First-principles data

[r²SCAN] PbSnSTe (P21/m), (010) surface, 4.3 Å film: ionisation energy = 4.9 eV
[HSE12s] MoZnF₆ (112̄0) surface (R3̄, no. 148), film thickness 7.8 Å (remark: doubtful: the result may owe much to the strain of another method's geometry): ionisation energy = 7.6 eV
[GGA-PBEsol] Mg2CdS2Se (Cmc21), (100) surface, 12.3 Å film: ionisation energy = 6.2 eV
[HSEsol] SnSi₂Ge₃ (110) surface (C2/m, no. 12), 7.9-Å-thick slab passivated with hydrogen: ionisation energy = 4.9 eV
[r²SCAN] AlCuSe₂ (101) surface (P4₂/m, no. 84), film thickness 4.2 Å: ionisation energy = 5.4 eV
[r2SCAN+D4] Ac₂MgO₄ (100) surface (I4/mmm, no. 139), film thickness 3.9 Å: ionisation energy = 4.2 eV
[HISS] GaYF₆ (001) surface (Fm3̄m, no. 225), film thickness 16.2 Å: ionisation energy = 11.3 eV
[rMS-RPBEl] Cd2SSe (Pmmn), (100) surface, 3.9 Å film: ionisation energy = 5.2 eV
[HSE] layered hexagonal MoMgN₂ (112̄0) surface, film thickness 7.2 Å: ionisation energy = 3.9 eV
[HSE12s] ordered Hg₀.₆Zn₀.₄Te (010) surface (Imm2, no. 44), film thickness 11.2 Å: ionisation energy = 5.5 eV
[GGA-PBEsol] LiCaBi (Pnma), (010) surface, 11.7 Å film: ionisation energy = 3.4 eV
[r2SCAN+rVV10] CoC₄N₂H₄Cl₂, phosphorus substituting for carbon (P_C) in a sheet, substituted fraction x = 1/8 (remark: doubtful): ionisation energy = 5.2 eV